Formula & Case & Theory & Remark & Result \\
\hline
gas-phase reaction Ba(iPrCp)2 → Ba(iPrCp) + iPrCp & - & a collision-limit estimate on ωB97M-V//PBE0-D3(BJ) & not checked against measurements & log10 of an upper bound on the high-pressure rate constant in s⁻¹ (200 °C) -21.6; log10 of an upper bound on the high-pressure rate constant in s⁻¹ (300 °C) -14.1; log10 of an upper bound on the high-pressure rate constant in s⁻¹ (400 °C) -8.9 \\
the product complex of the gas-phase ligand exchange Al(CH3)3 + BH3 → AlH(CH3)2 + BH2CH3 & singlet & ωB97X-D3(BJ) & - & Al-C distance (bond that the reaction breaks) 3.36 Å; Al-C Mayer bond order (bond that the reaction breaks) 0.00; B-H distance (bond that the reaction breaks) 1.30 Å; B-H Mayer bond order (bond that the reaction breaks) 0.52; Al-H distance (bond that the reaction forms) 1.75 Å; Al-H Mayer bond order (bond that the reaction forms) 0.43 \\
beta-Ga$_{2}$O$_{3}$ & F$_{\mathrm{O}}$, most favourable atomic arrangement for each defect charge & HSE06 & not checked against measurements & change in formation energy at a hydrostatic volume change of -1.5% (charge +1, Fermi level at the valence band top) 26 meV; change in formation energy at a hydrostatic volume change of +1.5% (charge +1, Fermi level at the valence band top) -28 meV; change in formation energy at -2% biaxial strain in the (001) plane (charge +1, Fermi level at the valence band top) 28 meV; change in formation energy at +2% biaxial strain in the (001) plane (charge +1, Fermi level at the valence band top) 59 meV; change in formation energy at -1% strain under uniaxial stress along [100] (charge +1, Fermi level at the valence band top) -17 meV; change in formation energy at +1% strain under uniaxial stress along [100] (charge +1, Fermi level at the valence band top) 18 meV \\
tetragonal (P42/nmc) HfO2 with Mg on 3.12% of the cation sites and compensating vacancies on 1.56% of the O sites & clamped to the polar phase's (111) plane at +1% biaxial strain, in its own lowest orientation, one quasi-random Hf31MgO63 cell & LDA & not checked against measurements; the tetragonal cell is distorted, and is tetragonal only on average & mean optical permittivity 5.09 \\
a 5-atom Co cluster on Pt(111) & lowest form found, unreacted with the surface & RPBE & the same calculation in r2SCAN+rVV10 missed its lab check & binding energy per atom against isolated adatoms (positive if bound) 0.33 eV; energy to detach one atom as an isolated adatom 0.56 eV; energy per atom relative to the bulk metal 0.60 eV; binding energy per atom against free atoms (positive if bound) 3.75 eV; energy to split into adsorbed clusters of 3 and 2 atoms 0.83 eV \\
the gas-phase dissociative ionization e⁻ + SeCl(OiPr) → Se(OiPr)⁺ + Cl + 2 e⁻ & - & PBE0-D3(BJ)//ωB97X-D3(BJ) & not checked against measurements & thermochemical threshold energy at 0 K 11.00 eV \\
pair of neutral Co and Br atoms in vacuum & energies in the center-of-mass system, classical scattering by the repulsive branch of the lowest state identified & scalar-relativistic LDA & not checked against measurements & momentum-transfer cross section (at 100 eV) 3.61 Å²; momentum-transfer cross section (at 300 eV) 2.31 Å²; momentum-transfer cross section (at 1000 eV) 1.27 Å²; momentum-transfer cross section (at 3000 eV) 0.646 Å² \\
non-crystalline In–Ga–Zn oxide with [In]:[Ga]:[Zn] = 1:1:2 & O atom (bonded to 1 In, 1 Ga and 2 Zn; to 1 In, 1 Ga and 1 Zn without the defect; 3.84 Å from the defect) at interstitial H (charge +1; as a hydroxyl; nearest metals Zn at 2.3 Å, Zn at 2.5 Å, Ga at 2.5 Å, In at 2.9 Å and Ga at 3.0 Å) & r²SCAN & not checked against measurements; a learned potential made the glass; without the cell's charged background, about 0.2 eV higher per unit of positive charge; with the core hole its sign may differ & initial-state O 1s binding-energy shift (relative to its element's mean in the defect-free film) 0.73 eV; initial-state O 1s binding-energy shift (relative to the same atom without the defect) 0.92 eV \\
amorphous SiO2 with 4.1 OH per nm² & Si atom (in Cl4Si2; bonded to Cl and Si, and to 2 O of the surface) of the adsorbed product of the step O-H* + O-Si(SiCl3)Cl2* → (O)2Si(SiCl3)Cl* + HCl (earlier: Si2Cl6 binds at O-H and loses Cl as HCl; SiCl3 = trichlorosilyl), coverage 0.69 per nm² & r2SCAN+rVV10 & one small patch, and a learned potential made the glass; the surface is metastable, as it has a lower form; the product may have lower forms & bond length Si-Cl 2.04 Å; bond length Si-Si 2.34 Å; bond length Si-O (to the surface) 1.64 Å; height above the adsorbate-free surface's top heavy atom 0.1 Å \\
gaseous BH3(PMe3)⁺ & doublet, cation of: trihydrido(trimethylphosphine)boron & ωB97X-D3(BJ) & - & Hirshfeld charge on the B atom 0.04 e; least positive Hirshfeld charge on one lone H on the central B -0.02 e; most positive Hirshfeld charge on one lone H on the central B 0.11 e; Hirshfeld charge on the trimethylphosphine ligand 0.77 e; Hirshfeld spin population on the B atom 0.50; lowest Hirshfeld spin population on one lone H on the central B 0.02 \\
α-GaN & O$_{\mathrm{i}}$, spin state with total moment 1 μB for defect charge -1 and 0 μB for defect charge -2, metastable form of the defect at charge -1 & HISS & one charge is never the lowest (negative U); this method missed its lab check & transition level above valence band (-1/-2) 2.12 eV; transition level below conduction band (-1/-2) 1.94 eV \\
excess Pd atom in non-crystalline Ta$_{4}$N$_{5}$ & initially placed in the largest voids and relaxed, averaged over sites & r²SCAN & this method missed its lab check; a learned potential made the glass; other atoms move most in some hops; the glass settled further at some sites; single hops understate the barrier to diffusion & barrier of the easiest single hop 1.47 eV; solution energy at the easiest hop's saddle (against bulk Pd) 2.02 eV \\
wurtzite-type CoO(0001) surface with a bridging OH coverage of 5.7 nm⁻² (model of the native oxide of Co) & reaction O-H* + Ru(tmm)(CO)3 → O-Ru(CO)3(tmm·H)* (Ru(tmm)(CO)3 = tricarbonyl(trimethylenemethane)ruthenium) at a full inhibitor layer of acetic acid (bound by AcOH + OH* → C2H3O2* + H2O; 5.7 per nm²), less one molecule per cell,, slab cell with a surface area of 1.40 nm² & r2SCAN+rVV10 & an unconfirmed saddle & reacting H-C distance at the transition state 2.13 Å; reacting Ru-O distance at the transition state 2.60 Å; reacting O-H distance at the transition state 0.97 Å; reacting Ru-C distance at the transition state 3.12 Å \\
bare TiN(100) & reaction MoCl5 → MoCl4* + Cl* at a full inhibitor layer of benzotriazole (bound by benzotriazole → C6H4N3* + ½ H2; 5.0 per nm²), less one molecule per cell,, 1.78 nm² cell & r2SCAN+rVV10 & not checked against measurements & reaction energy (from the separated reactants to the adsorbed products) -1.74 eV \\
amorphous InGaZnO$_{4}$ with a low mass density of 5.24 g cm⁻³ & O atom (bonded to 2 Ga; to 2 Ga and 1 Zn without the defect; 2.39 Å from the defect) at interstitial H (charge +1; as a hydroxyl; nearest metals Zn at 2.5 Å, In at 2.7 Å, Ga at 3.2 Å, Ga at 3.4 Å and Zn at 3.5 Å) & LAK on r2SCAN geometries & such values missed their lab check; a learned potential made the glass & quadrupole coupling C_Q of ¹⁷O -4.70 MHz \\
In-Ga-O in the amorphous phase (In:Ga at. ratio 3:1) & O atom (bonded to 4 In at 2.18 to 2.31 Å) (the higher in coupling of 2 such), pristine structure from quench run 2 & LAK on r2SCAN geometries & such values missed their lab check; a learned potential made the glass & quadrupole coupling C_Q of ¹⁷O -2.38 MHz \\